DFT results

## α-alumina [R-3c], La-vacancy pair (La_Al–Vac_O), net spin moment: 1 μB for charge +3, 0 μB for charge +2
DFT-HSE06 results
remark: from an extrapolated curve; such values missed their lab check
relaxation energy in charge state +3, from the equilibrium geometry of charge state +2: 1.27 eV
Huang–Rhys factor on the q = +3 potential energy surface, starting from the q = +2 structure: 19

## wurtzite AlN [P63mc], Cr on Al's site, net spin 3 μB at charge 0 and 4 μB at charge -1
HISS results
remark: such values missed their lab check
relaxation energy in charge state 0, from the equilibrium geometry of charge state -1: 0.91 eV
Huang–Rhys factor on the q = 0 potential energy surface, starting from the q = -1 structure: 11
effective vibrational energy ħΩ of the charge 0 state along the 0/-1 configuration coordinate: 75 meV
relaxation energy in charge state -1, from the equilibrium geometry of charge state 0: 0.91 eV
Huang–Rhys factor on the q = -1 potential energy surface, starting from the q = 0 structure: 12
effective vibrational energy ħΩ of the charge -1 state along the 0/-1 configuration coordinate: 70 meV

## 3C-silicon carbide, Co dopant on a Si site (Co_Si), net spin moment: 0 μB for charge +1, 1 μB for charge 0
DFT-HSE06 results
remark: a lower electronic state was found; such values missed their lab check
relaxation energy in charge state +1, from the equilibrium geometry of charge state 0: 0.42 eV
Huang–Rhys factor on the q = +1 potential energy surface, starting from the q = 0 structure: 6.0
effective vibrational energy ħΩ of the charge +1 state along the +1/0 configuration coordinate: 64 meV
relaxation energy in charge state 0, from the equilibrium geometry of charge state +1: 0.41 eV
Huang–Rhys factor on the q = 0 potential energy surface, starting from the q = +1 structure: 6.0
effective vibrational energy ħΩ of the charge 0 state along the +1/0 configuration coordinate: 62 meV